DFT results

According to r2SCAN+rVV10, Li₂PdCl₆ (P1̄) has a magnetic moment of 0.0 μB per atom.

According to vdW-DF-cx, AcInI (P-3m1) has a magnetic moment of 0.0 μB per atom.

According to DFT (r2SCAN), LiUN₂ (I4₁/amd) has a density of 8.47 g/cm³, an energy above competing phases of -55 meV/atom and a cohesive energy of 5.58 eV/atom.

According to RPBE energies in a Boltzmann average over cells with 0 to 3 CO, Pt(111) with a surface layer of Pt₃Sn (T = 110 °C, strain = −2%) has a CO coverage of 0.21 ML.

According to DFT (r2SCAN), ordered W₀.₅Mo₀.₅B (I4₁md) has a magnetic moment of 0.0 μB per atom.

At the HSE06, with the vacuum from r2SCAN+rVV10 level, the (1 0 0) facet of sulvanite-type Cu₃TaS₄ shows an ionisation energy by HSE06 of 5.26 eV and an electron affinity by HSE06 at the most stable face of 2.35 eV.

According to DFT (r2SCAN), the (1 1 0) facet of Heusler Pd₂ZrSn has a work function of 4.1 eV.

According to r2SCAN+rVV10, SrSn₃S₄ (R3m) has a density of 4.49 g/cm³ and a cohesive energy of 4.06 eV/atom.

According to DD-r2SCANH with spin-orbit coupling, ZrAs₂O₇ (C2/c) has an excess of the least direct gap over the band gap by DD-r2SCANH of 0.06 eV.

According to r2SCAN+rVV10, the (001) surface of Ba4Ge4H (Pmm2) has a surface energy of 0.4 J/m².

According to derived from HSE06, and from the study of self-trapping (r2SCAN, with the carrier's self-interaction removed), ceria (CeO₂) has a calculated band gap less the depth of the self-trapped hole's level of 2.76 eV.

According to DFT-PBEsol, Li2BaCaH6 (Cm) has a density of 3.01 g/cm³.